{"formula": "In1 S1 Sc2", "sg": "R3̄m", "case": "Se_S defect, 1/7 substitution", "xc": "DFT-PBEsol", "density of states within about 0.4 eV of the Fermi level [states/eV per atom]": 0.502}
{"formula": "Ag3 S3 Te1", "sg": "P2₁/m", "xc": "DFT-r2SCAN", "density of states within about 0.4 eV of the Fermi level [states/eV per atom]": 0.221}
{"formula": "CaNi2Ga2", "sg": "Fmmm", "xc": "DFT (LDA)", "density of states within about 0.4 eV of the Fermi level [states/eV per atom]": 0.595}
{"formula": "Au8 Ti1", "sg": "I4/mmm", "case": "Pd_Au defect (next to 11 Au and 1 Ti), 1/24 substitution", "xc": "DFT-PBEsol", "density of states within about 0.4 eV of the Fermi level [states/eV per atom]": 0.707}
{"formula": "Ti2W2AlC3", "sg": "P63mc", "case": "B substituting for C (site 1 of 3), 4.17% B", "xc": "DFT-HSE06", "density of states within about 0.4 eV of the Fermi level [states/eV per atom]": 0.205}
{"formula": "θ-Al₂Cu", "case": "substitutional vanadium impurity at the Cu site, 6.25% V substitution", "xc": "DFT-PBEsol", "density of states within about 0.4 eV of the Fermi level [states/eV per atom]": 0.390}
{"formula": "Sr2Pt4NiGe3", "sg": "P-4m2", "case": "neutral Ge vacancy (4-fold site), 30-atom cell", "xc": "DFT-r2SCAN", "density of states within about 0.4 eV of the Fermi level [states/eV per atom]": 0.632}
{"formula": "Mg7 Sc1", "sg": "Fm3̄m", "case": "neutral V_Sc defect, 64-atom simulation cell", "xc": "DFT (LDA)", "density of states within about 0.4 eV of the Fermi level [states/eV per atom]": 0.715}
{"formula": "Ru9 Sb8 Zn7", "sg": "Fm3̄m", "case": "In_Zn defect (8-fold site), 1/7 substitution", "xc": "r²SCAN+SOC", "density of states within about 0.4 eV of the Fermi level [states/eV per atom]": 0.471}
{"formula": "ScCu2Al", "sg": "Fm-3m", "xc": "DFT (LDA)", "density of states within about 0.4 eV of the Fermi level [states/eV per atom]": 0.405}
{"formula": "Au1 Pt9 Rh2", "sg": "P4/mmm", "case": "Zn_Rh defect, 1/4 substitution", "xc": "DFT-PBEsol", "density of states within about 0.4 eV of the Fermi level [states/eV per atom]": 1.338}
{"formula": "Mg6 Sr1 Zn4", "sg": "P6̄m2", "case": "neutral Mgᵢ defect, 33-atom simulation cell", "xc": "DFT-r2SCAN", "density of states within about 0.4 eV of the Fermi level [states/eV per atom]": 0.344}
{"formula": "Pt5 Se8 Te2", "sg": "P3̄m1", "case": "neutral V_Pt defect (site 2 of 3), 45-atom simulation cell", "xc": "r²SCAN+D3(BJ)+SOC", "density of states within about 0.4 eV of the Fermi level [states/eV per atom]": 0.246}
{"formula": "Bi3 La7 N2", "sg": "I4/mmm", "case": "neutral V_Bi defect (12-fold site), 24-atom simulation cell", "xc": "DFT-PBEsol", "density of states within about 0.4 eV of the Fermi level [states/eV per atom]": 0.897}
{"formula": "NbWTi2C4", "sg": "R-3m", "case": "neutral W vacancy, 32-atom cell", "xc": "DFT-r2SCAN", "density of states within about 0.4 eV of the Fermi level [states/eV per atom]": 0.270}
{"formula": "PtNi3Si5", "sg": "P3m1", "case": "neutral Ni vacancy (next to 4 Si), 36-atom cell", "xc": "r²SCAN+rVV10", "density of states within about 0.4 eV of the Fermi level [states/eV per atom]": 0.263}
{"formula": "Au1 Pt1 Ti6", "sg": "Pm3̄", "case": "neutral V_Ti defect, 32-atom simulation cell", "xc": "DFT-r2SCAN", "density of states within about 0.4 eV of the Fermi level [states/eV per atom]": 1.120}
{"formula": "Au8 Cu1 Sn2", "sg": "Immm", "case": "neutral Cᵢ defect, 33-atom simulation cell", "xc": "rev-vdW-DF2", "density of states within about 0.4 eV of the Fermi level [states/eV per atom]": 0.311}
{"formula": "CsCl-type PdCu", "case": "Rh_Cu defect, 1/16 substitution", "xc": "DFT-PBEsol", "remark": "doubtful: the average over energy may be far from the value at the Fermi level itself, and can even change the other way", "density of states within about 0.4 eV of the Fermi level [states/eV per atom]": 0.993}
{"formula": "Ni1 Sn3 Sr1", "sg": "I4mm", "case": "Ca_Sr defect, 1/5 substitution", "xc": "r²SCAN+SOC", "density of states within about 0.4 eV of the Fermi level [states/eV per atom]": 0.332}
{"formula": "Ga2 Hf5 N3", "sg": "R3̄m", "case": "neutral V_Ga defect, 40-atom simulation cell", "xc": "DFT-r2SCAN", "density of states within about 0.4 eV of the Fermi level [states/eV per atom]": 0.381}
{"formula": "Ge2 Sc7 Te2", "sg": "Imm2", "case": "neutral V_Te defect (7-fold site), 33-atom simulation cell", "xc": "HSEsol", "density of states within about 0.4 eV of the Fermi level [states/eV per atom]": 0.648}
{"formula": "Ga4 Pd4 Y3", "sg": "C2/m", "case": "Pb_Ga defect, 1/12 substitution", "xc": "SG4", "density of states within about 0.4 eV of the Fermi level [states/eV per atom]": 0.559}
{"formula": "Al3 Au2 In1", "sg": "P4̄m2", "xc": "rev-vdW-DF2", "density of states within about 0.4 eV of the Fermi level [states/eV per atom]": 0.287}